First-principles data

## gas-phase dissociative electron attachment e⁻ + SnH3Me → SnH3 + CH3⁻
ωB97M-V//ωB97X-D3(BJ) results
remark: not checked against measurements
Eth (thermochemical, 0 K): 2.87 eV

## elementary step CCHC* + * → CHC* + C* on Rh(111)
rev-vdW-DF2 results
remark: not checked against measurements
energy change of the surface reaction, each species adsorbed on its own: -0.02 eV

## the aqueous oxidation of the Ge-H bond of Ge(GeH3)3-H (a cluster model of germanium) by peracetic acid, 3 further explicit waters, etchant at 1 mol/L, one-step oxidation
ωB97M-V/SMD//B3LYP-D4 results
remark: this method missed its lab check; probably too high, as this functional overestimates saddles with a long O-O bond
ΔG‡ relative to separated reactants (Ge-O and H-O forming, Ge-H and O-O breaking, 25 °C): 117.7 kJ mol⁻¹

## amorphous Al2O3 with 7.2 OH per nm², surface O atom (bonded to 3 Al; 3.0 Å below the adsorbate-free surface's top heavy atom) beside intact adsorbed AlMe2Cl, coverage 0.90 per nm²
r2SCAN ΔSCF on r2SCAN+rVV10 geometries results
remark: its lab check passed, but had no case like this; one small patch, and a learned potential made the glass; the surface is metastable, as it has a lower form; a bond of the surface opens
binding energy Eb of the oxygen 1s level with respect to the vacuum level of the surface without adsorbates (calibrated to one measured line): 535.59 eV
O 1s BE shift from the substrate signal: -0.44 eV
initial-state contribution to the O 1s core-level shift relative to the substrate peak: -0.63 eV
core-hole screening contribution to the O 1s BE shift relative to the substrate signal: 0.19 eV

## the gas-phase dissociative ionization e⁻ + SnHCl → SnH + Cl⁺ + 2 e⁻
B2GP-PLYP-D3(BJ)//ωB97X-D3(BJ) results
remark: not checked against measurements
Eth (thermochemical, 0 K): 16.71 eV

## amorphous Ga-Zn-O with Ga:Zn = 1:5, O atom (bonded to 1 Ga and 2 Zn; 3.79 Å from the defect) at interstitial H (charge -1; as H on metal; nearest metals Zn at 1.6 Å, Zn at 1.8 Å, Zn at 1.9 Å, Zn at 3.3 Å and Zn at 3.4 Å)
HSE06 on r2SCAN geometries results
remark: such values missed their lab check; a learned potential made the glass; usually not the lowest form at this charge
NQCC C_Q for ¹⁷O: 5.53 MHz

## neutral He atom interacting with a neutral Os atom in vacuum, lowest electronic state found, head-on collision, by centre-of-mass energy
scalar-relativistic PBE0 results
remark: not checked against measurements; lacks spin-orbit coupling, which matters here
turning-point distance for a collision energy of 1 eV: 1.809 Å
turning-point distance for a collision energy of 3 eV: 1.355 Å
turning-point distance for a collision energy of 10 eV: 1.108 Å
turning-point distance for a collision energy of 30 eV: 0.895 Å
turning-point distance for a collision energy of 100 eV: 0.663 Å

## Y (P6₃/mmc, no. 194), slip by 1/3[2-1-10] on the (0001) plane
r2SCAN results
modulus of the Burgers vector for this slip: 3.682 Å

## β-Si3N4 (P63/m), C on N's site, charge 0, spin 1/2, on the N site with 3 Si at a mean 1.73 Å, about C3h symmetry, nucleus: Si with 4 N at 1.73 Å, 4.32 Å from the atom with the most spin, mean of 6 alike
DD-PBE0 on HSE06 geometries results
spin-up minus spin-down electron count in the atom's Voronoi cell: 0.001 electrons

## initially bare Ru(0001), after adsorbing 23.8 H per nm², 0.76 nm² cell
r2SCAN+rVV10 results
mean atoms-in-molecules (AIM) charge on added H attached to 3 Ru in an fcc hollow: -0.22 e
mean bond length d_H–Ru of an fcc-site H adatom bonded to 3 Ru: 1.865 Å

## 7 at.% F-doped silica glass (SiOF) modeled as Si₃₆F₈O₆₈, reaction Si-O + HCl → Si-Cl + H-O of one molecule with one Si-O bond, at one 1.62 Å bond picked for a low product, with the attacked Si bonded to 1 F and 3 O, and the leaving O to 2 Si at an angle of 135° to the bond
transition-state theory on r2SCAN+rVV10 results
remark: not checked against measurements; the glass is a bond-switching model; no tunnelling or back reaction
log10(A/s⁻¹) at 25 °C (ZPE term included in A): 11.5
log10 of the first-order rate constant in s⁻¹ at 400 °C for a molecule adjacent to the bond: -0.5
log10 of the number of reactions per bond per second at 400 °C when equilibrated with the gas at 1 bar: -3.5
log10(A/s⁻¹) at 400 °C (ZPE term included in A): 11.0
log10 of the first-order rate constant in s⁻¹ at 900 °C for a molecule adjacent to the bond: 4.3
log10 of the number of reactions per bond per second at 900 °C when equilibrated with the gas at 1 bar: 0.3

## 3C-SiC, vanadium on the silicon site, charge +1, no free-carrier scattering, 1e20 defects/cm³
HSE06 (partly with r2SCAN force constants) + T-matrix and Boltzmann transport results
remark: the same calculation in r2SCAN missed its lab check on dopants that give free carriers; the defect's scattering is probably a little low; from a small supercell, whose images affect the defect strongly
average phonon-defect scattering rate at 2 THz due to force-constant changes only: 0.11 ns⁻¹
average phonon-defect scattering rate at 3 THz due to force-constant changes only: 0.56 ns⁻¹
average phonon-defect scattering rate at 4 THz due to force-constant changes only: 1.7 ns⁻¹
average phonon-defect scattering rate at 6 THz due to force-constant changes only: 7.8 ns⁻¹
average phonon-defect scattering rate at 8 THz due to force-constant changes only: 28 ns⁻¹
average phonon-defect scattering rate at 12 THz due to force-constant changes only: 31 ns⁻¹

## rutile-type TiO₂ with 2 Sb on the Ti sublattice and 2 N on the O sublattice per 8-formula-unit cell, lowest arrangement found, stress-free, space group Imm2, the ideal rutile cell's axes a ≤ b, single domain at 0 K and fixed strain
r2SCAN+rVV10 with PBEsol's Born charges and ε∞ results
remark: this method missed its lab check; a very soft mode makes the permittivity uncertain along one axis; functionals disagree on whether it's polar; the cell is polar, so this may be a frozen ferroelectric's response; undoped rutile TiO2 comes out much too soft
isotropic average of the static dielectric tensor: 439
εs along a: 630
static permittivity in the b direction: 630
static relative permittivity along the c axis: 56.1

## neutral Ne atom interacting with a neutral Ca atom in vacuum, lowest electronic state found, relative to the separate atoms
scalar-relativistic LDA results
remark: not checked against measurements
interaction potential at an internuclear distance of 0.4 Å: 937.3 eV
interaction potential at an internuclear distance of 0.45 Å: 699.7 eV
interaction potential at an internuclear distance of 0.5 Å: 515.7 eV
interaction potential at an internuclear distance of 0.6 Å: 285.1 eV
interaction potential at an internuclear distance of 0.7 Å: 166.9 eV
interaction potential at an internuclear distance of 0.8 Å: 104.5 eV

## loss of one H atom from adsorbed SiH₃N(CH₃)₂ to the Mo(111) surface, leaving SiH₂N(CH₃)₂* and H*
harmonic transition-state theory on r2SCAN+rVV10//rev-vdW-DF2 results
remark: the same calculation in rev-vdW-DF2 missed its lab check on barriers; it probably has a faster way to split
log10(kf/s⁻¹) at 200 °C: 12.8
log10(kf/s⁻¹) at 300 °C: 12.8
log10(kf/s⁻¹) at 400 °C: 12.9
log10 of the site-normalized backward rate constant in s⁻¹ at unit coverages, 300 °C: -2.7
log10 of the reaction probability per incident gas molecule at 300 °C: 0.0

## 4H-SiC (P63mc) doped with bismuth to 1.0×10²¹ cm⁻³ (2.08% of the carbon sites), periodic array of neutral dopants, site beside 4 Si (hexagonal), at the undoped r2SCAN lattice, site symmetry 3m, no spin-orbit coupling
r2SCAN results
remark: the same calculation in HSE06 missed its lab check; another form is close in energy, and other methods may prefer it
optical effective mass along the c axis (undoped host, rigid bands, same electron concentration): 0.613 m0
optical effective mass perpendicular to the c axis (undoped host, rigid bands, same electron concentration): 0.374 m0

## NH₂ adsorbed at the hydroxylated (001) surface of anatase TiO₂, with a terminal OH density of 4.7 nm⁻², coverage 0.78 per nm², intact
rev-vdW-DF2//r2SCAN+rVV10 results
remark: not checked against measurements; the real surface's reconstruction is left out
binding energy to the surface (negative if bound): -0.62 eV

## gas-phase reaction SiCl3OCH(CH2N(CH3)2)(CH3) → CH3N(CH3)CH2C(CH3)O + SiHCl3
r2SCAN+rVV10//PBE0-D3(BJ) results
remark: the same calculation in ωB97M-V missed its lab check on main-group barriers
enthalpy barrier at 298 K for one step: 234.6 kJ mol⁻¹

## isolated slab with 6 metal-atom layers built from bulk P42/nmc Hf₀.₅Zr₀.₅O₂ in the (001) orientation, indexed on a 3.6 × 3.6 × 5.2 Å cell, Hf and Zr in alternate planes, with 2 HF taken up on each face per 26 Å² cell
PBEsol on r2SCAN+rVV10 geometries results
remark: not checked against measurements; it may have no barrier to the lower form; only metastable
surface energy (mean of both faces, relative to the crystal and free HF at 0 K): -0.55 J/m2
E − E_ref (ref.: bulk monoclinic P21/c with isolated HF at 0 K): -40.3 meV per cation
average adsorption energy E_ads per HF molecule, referenced to the clean slab (negative if favourable): -1.557 eV

## loss of C₂H₄ from ZnCl₂(C₂H₄) to give ZnCl₂ in the gas phase
B2GP-PLYP-D3(BJ)//ωB97X-D3(BJ) results
remark: not checked against measurements
ΔE_diss(0 K): 0.34 eV

## gas-phase reaction IrCp(chd) + H2 → IrH(chd) + CpH, chd: 1,3-cyclohexadiene
r2SCAN-D4//PBE0-D3(BJ) results
remark: not checked against measurements; the saddle lies below the separated products; oxidative addition wasn't searched
enthalpy of activation at 298 K (one step, relative to separated reactants): 125.5 kJ mol⁻¹

## the gas-phase dissociative electron attachment e⁻ + PdOBr → PdO + Br⁻
ωB97M-V//ωB97X-D3(BJ) results
remark: not checked against measurements
Eth (thermochemical, 0 K): -0.97 eV

## ZrCl₄ on Si₀.₅Ge₀.₅(100) whose Si–Ge dimers carry OH on Si and H on Ge, alternating sides along the row, coverage 0.82 per nm², intact
RPBE-D3//r2SCAN+rVV10 results
remark: not checked against measurements; one random arrangement of the alloy
binding energy to the surface (negative if bound): -1.01 eV

## amorphous SiO2 with 4.1 OH per nm², reaction [C11H19O2]* + HfCp(NMe2)3 → NMe2* + [C11H19O2]Hf(C5H5)(NMe2)2* (HfCp(NMe2)3 = (cyclopentadienyl)tris(dimethylamido)hafnium) at a full inhibitor layer of 2,2,6,6-tetramethyl-3,5-heptanedione (enol) (bound by Hthd + OH* → C11H19O2* + H2O; 1.4 per nm²), less one molecule per cell,, 1.45 nm² cell, gas at 10 Pa
transition-state theory on HSE06-D3(BJ)//r2SCAN+rVV10 results
remark: not checked against measurements; an unconfirmed saddle; one patch of a glass that a learned potential made; other bonds change too; the slab has a lower form; with estimated vibrations
log10(r_net / s⁻¹) per site at 150 °C, competing reactions neglected: -32.0
log10(r_net / s⁻¹) per site at 250 °C, competing reactions neglected: -26.8
log10(r_net / s⁻¹) per site at 350 °C, competing reactions neglected: -23.3

## the gas-phase ion-pair formation e⁻ + VO(OH) → V(OH)⁺ + O⁻ + e⁻
CCSD(T)//ωB97X-D3(BJ) results
remark: not checked against measurements; some of this molecule's thresholds have a large triples correction
Eth (thermochemical, 0 K): 12.08 eV

## Ag at a Σ = 13 (510)[001] symmetric tilt GB in face-centred cubic Cu, one solute atom per 0.98 nm²
PBEsol results
remark: the same calculation in r2SCAN missed its lab check
solute segregation energy to the lowest-energy site from a substitutional site in bulk Cu (negative if bound): -0.86 eV

## amorphous In-Ga-Zn oxide (In:Ga:Zn = 1:1:4), Ga atom (bonded to 4 O; 3.37 Å from the defect) at interstitial H (charge -1; as a hydroxyl; nearest metals Zn at 2.2 Å, Zn at 2.4 Å, Zn at 2.4 Å, Ga at 2.6 Å and In at 2.9 Å)
LAK on r2SCAN geometries results
remark: such values missed their lab check; a learned potential made the glass; it may ionize in a larger cell; metals trap two of the electrons, and in HSE06 such forms are almost never as stable as charge +1
quadrupole interaction constant C_Q of the ⁷¹Ga nucleus: 15.2 MHz

## missing oxygen atom in the amorphous InGaZnO₄ network, mean over 8 sites with 1 In + 1 Ga + 1 Zn around the O site, Fermi level at the conduction band minimum, against ½O2
HSE06 results
remark: a learned potential made the glass; not checked against measurements; some of its traps are shallow in r2SCAN, and may ionise in a larger cell
formation energy in charge state 0: 3.61 eV

## MgO (Fm-3m), P on O's site, in its lowest form at each charge
HSE06 results
remark: the supercell may bias an open shell's anisotropy; not checked against measurements
Fermi level above EV at which the stable charge state changes between 0 and -1, for a hydrostatic volume change of -1.5%: 3.208 eV
Fermi level above EV at which the stable charge state changes between 0 and -1, for a hydrostatic volume change of +1.5%: 3.080 eV
thermodynamic transition level 0/-1 above the valence band edge for -2% biaxial strain on (001), in the most stable defect orientation: 3.204 eV
thermodynamic transition level 0/-1 above the valence band edge for +2% biaxial strain on (001), in the most stable defect orientation: 2.990 eV
defect level E(0/-1) − Ev in the most stable orientation, uniaxially stressed along [110] to -1% strain: 3.174 eV
defect level E(0/-1) − Ev in the most stable orientation, uniaxially stressed along [110] to +1% strain: 3.102 eV

## S grain-boundary diffusion in fcc Ag along the Σ5 (210)[001] symmetric tilt boundary
RPBE results
remark: the same calculation in r2SCAN missed its lab check; may depend on the cell's width
sum of migration energy along [001] and any defect formation energy: 0.49 eV
minimum activation energy over directions, referenced to bulk diffusion: -0.47 eV
Ea,gb(min) − Ea,bulk + ΔE_seg: -0.98 eV

## reaction in water in which H₂O₂ oxidizes the Si–C bond of Si(OSiH₃)₃-CH₃ (a molecular model of an organosilicate low-k material), 3 further explicit waters, etchant at 1 mol/L, multistep oxidation
ωB97M-V/C-PCM//B3LYP-D4 results
remark: this method missed its lab check
Gibbs free energy of the reactant complex relative to the separated reactants at 25 °C: 34.2 kJ mol⁻¹
G_rel of the intermediate (adduct, 25 °C, separated reactants as reference): 115.9 kJ mol⁻¹
ΔGPC relative to isolated reactants (T = 25 °C): -308.5 kJ mol⁻¹

## gaseous Si(allyl)F3⁻, doublet, anion of: (allyl)trifluorosilane
ωB97X-D3(BJ) results
remark: the ion is at best metastable
min. Si-C distance (centre to ligand): 1.930 Å
center-to-ligand d_max(Si–C): 2.402 Å
min. Si-F distance (centre to ligand): 1.655 Å
center-to-ligand d_max(Si–F): 1.691 Å
smallest angle subtended at silicon by two bonded fluorine atoms: 90 °
largest F–Si–F bond angle: 114 °